DFT results

hydrogen interstitial (H_i) in amorphous In-Si oxide with In:Si = 5:1, 155-atom sample no. 1
functional: HSE06
remark: a learned potential made the glass; the activation energy is too high, to judge by measurements on In-Ga-Zn oxides
long-range migration barrier from the lowest-energy site, charge state +1: 1.17 eV

hydrogen interstitial (H_i) in amorphous Sn-Zn oxide with Sn:Zn = 1:1, 155-atom sample no. 2
functional: HSE06 (relaxed in HSE06)
remark: a learned potential made the glass; the activation energy is too high, to judge by measurements on In-Ga-Zn oxides
long-range migration barrier from the lowest-energy site, charge state +1: 1.19 eV